{"compound": "CsRbO", "space_group": "R-3m", "method": "r2SCAN+rVV10", "exfoliation energy [meV/Å²]": 12.0}
{"compound": "Zr3Te4I4", "space_group": "P3m1", "method": "r2SCAN+D4", "exfoliation energy [meV/Å²]": 13.0}
{"compound": "SbAsTeS", "space_group": "P21/m, monoclinic", "method": "r2SCAN+rVV10", "exfoliation energy [meV/Å²]": 17.6}
{"compound": "TbHCl2", "space_group": "P63/mmc, hexagonal", "method": "rev-vdW-DF2", "remark": "4f levels left out", "exfoliation energy [meV/Å²]": 13.3, "depth of a free layer's highest filled level below the vacuum's [eV]": 7.53, "computed excess of a free layer's least direct gap over its band gap [eV]": 0.12, "computed excess of a free layer's band gap over the crystal's [eV]": 0.35, "step in the vacuum level across a free layer [eV]": 0.00}
{"compound": "CsNaO", "space_group": "R-3m", "method": "rev-vdW-DF2", "exfoliation energy [meV/Å²]": 9.6}
{"compound": "BaPbF4", "space_group": "P4/nmm, tetragonal", "method": "r2SCAN+rVV10", "exfoliation energy [meV/Å²]": 20.4}
{"compound": "magnesium borohydride (Mg(BH4)2)", "space_group": "P-3m1, trigonal", "system": "orbitals: B H Mg", "method": "r2SCAN+rVV10", "exfoliation energy [meV/Å²]": 8.5, "share of B s at the top of a free layer's filled states [%]": 1, "share of B p at the top of a free layer's filled states [%]": 52, "share of H s at the top of a free layer's filled states [%]": 46, "share of Mg s at the top of a free layer's filled states [%]": 0.0, "share of B s at the bottom of a free layer's empty states [%]": 28}
{"compound": "Ta6C3S", "space_group": "R-3m, rhombohedral", "method": "r2SCAN+rVV10", "exfoliation energy [meV/Å²]": 26.8}